Simulation summary

When Te3Se (C2/m) is calculated with r²SCAN+rVV10, the rigidity modulus is 9 GPa and the modulus of elasticity in tension is 25 GPa.
We ran GGA-PBEsol on Ca2InTaO6 (P21/c) and found that its rigidity modulus is 80 GPa and its modulus of elasticity in tension is 205 GPa.
When BSb (F-43m) is calculated with r²SCAN, the rigidity modulus is 92 GPa and the modulus of elasticity in tension is 213 GPa.
We ran r²SCAN+rVV10 on the calcium niobium nitride Ca2NbN2 (P-3m1) and found that its rigidity modulus is 32 GPa and its modulus of elasticity in tension is 87 GPa.
We ran r²SCAN on Zr6MnZn5 intermetallic (Immm) and found that its rigidity modulus is 49 GPa and its modulus of elasticity in tension is 129 GPa.
When Ti2SiC MAX phase is calculated with r²SCAN, the rigidity modulus is 129 GPa and the modulus of elasticity in tension is 311 GPa.
We ran r²SCAN+U on the sodium copper gallium oxide Na2CuGaO4 (P2/m) and found that its rigidity modulus is 63 GPa and its modulus of elasticity in tension is 155 GPa.
We ran r²SCAN on Ba2N2Br (C2/c) and found that its rigidity modulus is 21 GPa and its modulus of elasticity in tension is 53 GPa.
We ran r²SCAN on Co2Sr2Ge2N (C2/m) and found that its rigidity modulus is 39 GPa and its modulus of elasticity in tension is 96 GPa.
We ran r²SCAN+rVV10 on the strontium hafnium nitride SrHf4N6 (Cmcm) and found that its rigidity modulus is 121 GPa and its modulus of elasticity in tension is 301 GPa.
We ran r²SCAN on Ti9O2N4 (P-3c1) and found that its rigidity modulus is 139 GPa and its modulus of elasticity in tension is 347 GPa.
When Ni2AgTeO6 (P1) is calculated with r²SCAN+U, the rigidity modulus is 54 GPa and the modulus of elasticity in tension is 146 GPa.